Relaxed structures from a DFT study of the reaction Ru(Me-amd)2(CO)2* → Ru(Me-amd)2(CO)* + CO* on Ru(10-15) precovered with 5.9 NH per nm²

They can include metastable forms and reference structures, such as a clean host or a free molecule. Learned potentials proposed many of the starting structures, and made any amorphous part.

A slab (H10N10Ru100), relaxed in rev-vdW-DF2 with the first 50 atoms held:
120
Lattice="14.2115 0 0 -6.4626 11.9131 0 0 0 25" pbc="T T F"
Ru 7.378 0.919 6
Ru 6.086 3.301 6
Ru 4.793 5.684 6
Ru 3.501 8.067 6
Ru 2.208 10.449 6
Ru 0.273 0.148 6.134
Ru -1.02 2.53 6.134
Ru -2.312 4.913 6.134
Ru -3.605 7.296 6.134
Ru -4.897 9.678 6.134
Ru 4.793 1.058 6.803
Ru 3.501 3.441 6.803
Ru 2.208 5.824 6.803
Ru 0.916 8.206 6.803
Ru -0.377 10.589 6.803
Ru 11.899 0.287 6.937
Ru 10.607 2.67 6.937
Ru 9.314 5.053 6.937
Ru 8.022 7.435 6.937
Ru 6.729 9.818 6.937
Ru 2.208 1.198 7.607
Ru 0.916 3.581 7.607
Ru -0.377 5.963 7.607
Ru -1.669 8.346 7.607
Ru -2.962 10.729 7.607
Ru 9.314 0.427 7.741
Ru 8.022 2.81 7.741
Ru 6.729 5.192 7.741
Ru 5.437 7.575 7.741
Ru 4.144 9.957 7.741
Ru -0.377 1.338 8.411
Ru -1.669 3.72 8.411
Ru -2.962 6.103 8.411
Ru -4.254 8.485 8.411
Ru -5.547 10.868 8.411
Ru 6.729 0.567 8.544
Ru 5.437 2.949 8.544
Ru 4.144 5.332 8.544
Ru 2.852 7.714 8.544
Ru 1.559 10.097 8.544
Ru 11.25 1.477 9.214
Ru 9.957 3.86 9.214
Ru 8.665 6.242 9.214
Ru 7.372 8.625 9.214
Ru 6.08 11.008 9.214
Ru 4.144 0.706 9.348
Ru 2.852 3.089 9.348
Ru 1.559 5.471 9.348
Ru 0.267 7.854 9.348
Ru -1.026 10.237 9.348
Ru 8.677 1.603 10.011
Ru 7.39 4.017 10.041
Ru 6.088 6.387 10.014
Ru 4.814 8.778 10.044
Ru 3.497 11.162 10.008
Ru 1.562 0.845 10.11
Ru 0.253 3.233 10.126
Ru -1.019 5.602 10.125
Ru -2.313 8.009 10.111
Ru -3.612 10.378 10.118
Ru 6.074 1.742 10.781
Ru 4.774 4.144 10.783
Ru 3.494 6.507 10.805
Ru 2.191 8.906 10.808
Ru 0.91 11.29 10.788
Ru 13.199 1.002 10.948
Ru 11.897 3.382 10.916
Ru 10.578 5.75 10.934
Ru 9.339 8.146 10.939
Ru 8.002 10.493 10.905
Ru 3.461 1.846 11.607
Ru 2.16 4.273 11.595
Ru 0.861 6.633 11.572
Ru -0.403 9.013 11.602
Ru -1.739 11.424 11.608
Ru 9.297 3.556 11.832
Ru 8.028 5.858 11.843
Ru 6.705 8.313 11.846
Ru 10.636 1.128 11.879
Ru 5.466 10.61 11.851
Ru 1.008 2.033 12.3
Ru -1.701 6.848 12.315
Ru -2.919 9.22 12.321
Ru -4.313 11.56 12.34
Ru -0.323 4.454 12.376
Ru 6.604 3.549 12.485
Ru 4.068 8.371 12.473
Ru 7.836 1.219 12.587
Ru 5.28 5.937 12.659
Ru 2.701 10.702 12.67
Ru 10.066 7.011 13.11
Ru 8.779 9.38 13.1
Ru 5.436 1.404 13.227
N 9.477 2.114 13.205
Ru 4.112 3.768 13.243
Ru 11.304 4.647 13.197
N 6.94 6.857 13.206
N 4.388 11.565 13.235
Ru 7.454 11.802 13.207
Ru 12.758 2.24 13.262
Ru 0.238 10.91 13.251
N 9.302 5.083 13.426
Ru 2.863 6.165 13.359
Ru 1.565 8.554 13.364
N 6.749 9.799 13.42
N -1.255 4.073 14.117
H 9.762 2.285 14.178
H 7.268 7.035 14.165
H 4.726 11.724 14.194
H 8.807 4.78 14.277
H 6.242 9.544 14.281
N 4.412 5.353 14.415
N 1.729 10.291 14.421
N 13.337 1.042 14.658
N 2.207 7.353 14.735
H -0.88 4.37 15.025
H 4.721 5.519 15.379
H 2.034 10.464 15.385
H -0.472 1.208 15.589
H 2.671 7.602 15.62
